DFT results

At the PBEsol ΔSCF on HSE06 geometries level, an O atom (bonded to 2 Si at 1.63 to 1.64 Å with an angle of 138°; 3.2 Å from the defect's centre; 0.1 Å into the Si from the interface) at a Si dangling bond (backed by three Si, a centre of the Pb family) (charge 0; spin moment 1 μB; 1.3 Å into the Si from the interface) in a stack of SiO2 on (001) silicon (model 4) (remark: atoms' shifts narrowly missed their lab check; one small model of the interface; includes this model's interface dipole) shows an initial-state part of the O 1s shift (relative to the mean line inside the amorphous SiO2 without the defect) of 0.15 eV and a final-state (screening) part of the O 1s shift (relative to the mean line inside the amorphous SiO2 without the defect) of -1.32 eV.

At the r2SCAN ΔSCF on r2SCAN+rVV10 geometries level, an O atom (in Cl2HHfO2; bonded to H, O and Hf) of the adsorbed product of the step O-HfCl3* + H2O2 → O-HfCl2(OOH)* + HCl (earlier: HfCl4 binds at O-H and loses Cl as HCl) on α-cristobalite SiO2(101) with 4.9 single silanols per nm² (coverage 0.61 per nm²) (remark: its lab check passed, but had no case like this; the product may have lower forms) shows an initial-state part of the O 1s shift (relative to the substrate's own line) of 2.97 eV.